DFT-HSE06 run on MnTe (manganese(II) telluride) [F-43m, #216], (111)-plane biaxial strain: -0.75% (remark: doubtful) finished: theoretical bandgap = 1.16 eV [experimental value: MnTe (zincblende, F-43m): band gap 3.2 eV (film, s-p bandgap, MBE epilayer, optical reflectance)]